Simulation summary

Compound  Symmetry  System  Theory  Remark  Result
(110)-oriented Na2HF surface  P4/mmm, No. 123  4.7-Å-thick slab  DFT-PBEsol  -  distance between the film's outermost nuclei 2.492 Å; shortest distance between two atoms 2.296 Å
Cd3Mn2ZnO6  Cm  -  PET-OMat-S (machine-learned potential)  -  transverse speed of sound in a polycrystal 2.085 km/s; elastic Debye temperature 283.0 K
Sb2STe2  P3m1, No. 156  Se_S (site 2 of 3), 1 out of 9  DFT-HSE06  -  computed gap between filled and empty levels 0.142 eV
(010)-oriented ordered Sn0.25Si0.25Ge0.5 surface  Fmm2, No. 42  14.8 Å thick hydrogen-passivated film  DFT-PBEsol  -  electron affinity 4.06 eV
(11-20)-oriented δ-WN surface  -  5.7-Å-thick slab  DFT-PBEsol  -  surface energy 2.02 J/m²
(001)-oriented AlLiO2 surface  P4_12_12, No. 92  4.7-Å-thick slab  DFT (LDA)  doubtful: it includes the strain energy of another functional's geometry  surface energy 1.84 J/m²
WNbS2Te2  P-6m2, No. 187  W_Te⁰, 24 atoms per supercell, pure elements as reference  r²SCAN+rVV10  doubtful: it includes the strain energy of another functional's geometry  defect formation energy 2.85 eV
gamma-Ge3N4  Fd-3m  neutral Li interstitial, 28-atom cell, N-rich  DFT-PBEsol  -  defect formation energy 2.35 eV